wurtzite AlN, phosphorus at the aluminum position, net spin 0 μB at charge +2 and 1 μB at charge +1
functional: DD-r2SCAN
remark: one charge is never the lowest (negative U)
configuration-coordinate difference ΔQ between the q = +2 and q = +1 equilibrium geometries: 1.94 amu^½ Å
largest atom displacement on changing charge state, +2/+1: 0.25 angstrom

one adsorbed Pt atom on the bare (110) surface of RuO<sub>2</sub>, unreacted with the surface
functional: r2SCAN+rVV10
remark: this method missed its lab check; the slab's magnetism may be an artefact
adatom binding energy E<sub>b</sub>, free-atom reference (positive = bound): 3.46 eV

clean (110) surface of GaSb, reaction Mg (adatom) + Ga (top layer) → Mg (top layer) + Ga (adatom) (incorporation of an adatom), 1.58 nm² cell
functional: r2SCAN+rVV10
remark: includes a rearrangement of the surface
⟨r⟩ of the Mg–host bonds with Mg in the adatom position: 3.10 angstrom

yttrium-doped HfO<sub>2</sub> in the polar Pca2_1 phase, Y on 6.25% of cation sites with compensating V_O on 1.56% of O sites, clamped to the polar phase's (111) plane at +2% biaxial strain, in its own lowest orientation, one quasi-random Hf30Y2O63 cell
functional: HSE06 on r2SCAN+rVV10 geometries
remark: not checked against measurements
highest occupied electronic level measured from that of the polar Pca2_1 film, with energies lined up at the anions: 0.00 eV
CBM relative to the polar Pca21 film's CBM, anion-aligned: 0.00 eV

ferroelectric orthorhombic (Pca2_1) Hf<sub>0.5</sub>Zr<sub>0.5</sub>O<sub>2</sub>(001) sandwiched between TaC(110) electrodes under short-circuit conditions, 8 cation planes thick, ordered alloy, rock-salt TaC strained to fit the film, abrupt single-domain model, polarization counted from cubic fluorite, at the interface that the polarization points toward
functional: r2SCAN+rVV10
remark: not checked against measurements; the film reconstructed here
areal density of contacts between hafnium in the film and carbon in the electrode: 5.0 per nm²
minimum d(Hf–C) across the interface (film Hf, electrode C): 2.19 angstrom
average contact length d<sub>avg</sub> from hafnium in the film to carbon in the electrode: 2.32 angstrom
areal density of contacts between zirconium in the film and tantalum in the electrode: 15.1 per nm²
minimum d(Zr–Ta) across the interface (film Zr, electrode Ta): 2.87 angstrom
average contact length d<sub>avg</sub> from zirconium in the film to tantalum in the electrode: 3.32 angstrom

reaction Ir(CH2CHCHCH2)(Cp)* + O* → Ir(CH2CHCHCH2)* + cyclo[CH(O)CHCHCHCH]* on Ir(111) precovered with 7.4 O per nm², 1.61 nm² cell
functional: harmonic transition-state theory on optB88-vdW//rev-vdW-DF2
remark: the same calculation in rev-vdW-DF2 missed its lab check on clean surfaces' barriers; the barrier may be too high, as the path starts above the reactants' lowest state; the path may rise further; only an estimate, as no saddle converged; may be too fast, as any rise to the separated fragments isn't counted
200 °C forward rate constant per site at unit coverages, log10(k/s⁻¹): -12.1
300 °C forward rate constant per site at unit coverages, log10(k/s⁻¹): -7.8
400 °C forward rate constant per site at unit coverages, log10(k/s⁻¹): -4.8

attack of the HO<sub>2</sub>⁻ anion on the Si-N bond of the silicon nitride model cluster Si(NH<sub>2</sub>)F<sub>2</sub>-N(SiH<sub>3</sub>)<sub>2</sub> in aqueous solution, cleaving it with the O-O bond of the anion preserved, 3 further explicit waters, etchant at 1 mol/L, associative path
functional: ωB97M-V/SMD//B3LYP-D4
remark: this method missed its lab check; the vibrations don't confirm a saddle
free-energy change at 25 °C on going from the isolated reactants to the third transition state (formation of the Si-O bond): 3.7 kJ mol⁻¹

β-ZrF<sub>4</sub> (100) facet, ligand transfer F* + SiHCl(CH3)2 → Cl* + SiHF(CH3)2, which hands Cl to a top Zr atom (originally bonded to 6 F), 1.54 nm² cell
functional: HSE06-D3(BJ)//r2SCAN+rVV10
remark: r2SCAN+rVV10 missed its lab check on barriers; a more strongly bound state lies off this path
highest overall barrier between any state and a later state, with the desorption step counted: 0.88 eV

α-Al<sub>2</sub>O<sub>3</sub> (space group R-3c), gallium-vacancy pair (Ga<sub>Al</sub>–Vac<sub>Al</sub>), charge 0, spin 3/2, about C1 symmetry, nucleus: Ga with 6 O at 1.87 to 2.06 Å, part of the defect, 2.03 Å from the atom with the most spin
functional: r2SCAN on HSE06 geometries
remark: a state with opposed spins is lower; the ground state is unsure
⁶⁹Ga quadrupole coupling constant: 13.1 MHz
integrated spin magnetization in the atom's Voronoi volume: -0.005 electrons

amorphous oxide with a metal composition of In:Ga:Zn = 2:1:3, In atom (bonded to 6 O; 3.65 Å from the defect) at an O vacancy (charge 0; the missing O was bonded to 2 In and 2 Zn; nearest metals Zn at 1.4 Å, In at 1.8 Å, Zn at 1.9 Å, In at 2.5 Å and In at 3.5 Å)
functional: HSE06 on r2SCAN geometries
remark: such values missed their lab check, which had only other elements; a learned potential made the glass
QCC C_Q for In-115: 159 MHz

am-Ta<sub>2</sub>O<sub>5</sub> with a surface OH concentration of 4.7 per nm², C atom (bonded to 2 O and C) of intact adsorbed acetic acid, coverage 0.79 per nm²
functional: r2SCAN on r2SCAN+rVV10 geometries
remark: one small patch, and a learned potential made the glass; the surface is metastable, as it has a lower form; at best metastable, as a reacted form is lower; less sure, as electrons probably drifted into a level that the hole pulls down
Bader charge on C in the core-hole state, including the charge of the hole: 0.45 e
increase in the adsorbate's Bader electron population with the core hole (an overestimate of the charge transfer): 0.27

N-doped 4H-SiC (P6₃mc, 0.781% of Si sites substituted, 3.8×10²⁰ cm⁻³), periodic array of neutral dopants, site beside 4 C (quasi-cubic), at the undoped r2SCAN lattice, site symmetry m, no spin-orbit coupling
functional: TASK on r2SCAN geometries
remark: not checked against measurements; another form is close in energy, and other methods may prefer it
calculated centroid of the lowest minority-spin in-gap impurity band above the VBM: 0.32 eV
calculated lowest minority-spin in-gap impurity band, lower edge relative to the valence band maximum: 0.19 eV
calculated E<sub>top</sub> − E<sub>VBM</sub> of the lowest minority-spin in-gap impurity band: 0.48 eV
filling of the lowest minority-spin impurity-derived band between the VBM and CBM: 100 %
N character of the lowest minority spin in-gap impurity band: 18 %
site-projected weight on the neighbors of N (lowest in-gap impurity band, minority spin): 26 %

amorphous oxide with a metal composition of In:Ga:Zn = 1:1:4, defect-free
functional: r2SCAN
remark: such values missed their lab check, which had only other elements; a learned potential made the glass
¹¹⁵In ⟨abs(C_Q)⟩ (mean over 6 quenched cells): 201 MHz
mean absolute ¹¹⁵In quadrupolar coupling constant C_Q (minimum of 6 quenched samples): 172 MHz
largest site-averaged ¹¹⁵In C_Q magnitude among 6 quenched models: 235 MHz
1σ scatter of the mean absolute C_Q = e²qQ/h of ¹¹⁵In over 6 quenched samples: 22 MHz

O_i in a-In-Ga-O (In:Ga = 1:5), at a site where it rests at charge 0 as a peroxide ion, with O bonded to Ga at 2.00 Å, Ga at 2.02 Å, and O bonded to Ga at 1.86 Å, In at 2.52 Å, Fermi level at the conduction band minimum, against ½O2
functional: DD-PBE0
remark: a learned potential made the glass; not checked against measurements, and a related check on crystals missed; a single hole may be bound too weakly; one site in one model; includes a lasting rearrangement of the glass
energy required to form the defect in charge state -1: -0.24 eV

otherwise hydrogen-terminated Si(001) 2x1 surface, reaction Si(SiH3)4(g) → Si(SiH3)3* + SiH3* (dissociative adsorption) at neighbouring atoms of two dimers in one row (bare Si and bare Si), 2.36 nm² cell
functional: RPBE//r2SCAN+rVV10
remark: not checked against measurements
adsorption energy of the reactant before it reacts (negative values mean binding): 0.47 eV
reaction energy ΔE, separated reactants → product: -1.40 eV

hydrogen-passivated Si<sub>0.5</sub>Ge<sub>0.5</sub>(100)-2×1 surface with a single H bonded to every dimer atom, etch step H2O2(g) → H2O (near the surface, with no covalent bond to it) + O (on the site's neighbour Ge and a further Ge), with the surface's Ge-Ge parted (the first reaction of H2O2 near the Si-Ge back bond of (*Ge)(*GeH)(*Si)SiH), near the site: one Ge that starts bonded to Si at 2.40, Ge at 2.43, Ge at 2.45 and Ge at 2.45 Å, 1.22 nm² cell
functional: r2SCAN+rVV10
remark: its k-points omit Γ, so the gap may be too wide; one random arrangement of the alloy
vacuum-aligned HOMO level of the starting slab: -5.06 eV
lowest unoccupied orbital energy of the initial slab on the absolute vacuum scale: -3.38 eV